compound, case, functional, remark, length of the shortest ruthenium–ruthenium bond [angstrom], maximum Ru–Ru bond length [angstrom], d(Ru–F_ads) [angstrom]
O(2×2)/Ru(0001) surface with hcp-site O at 1/4 ML coverage, "surface Ru atom (bonded to 9 Ru, and to F of the adsorbate; 1.2 Å below the adsorbate-free surface's top heavy atom) beside reacted NF3 (split into FN (on Ru) and 2 × F (on Ru)), surface concentration Γ = 0.99 nm⁻²", r²SCAN+rVV10, other products may be lower, 2.56, 2.73, 1.91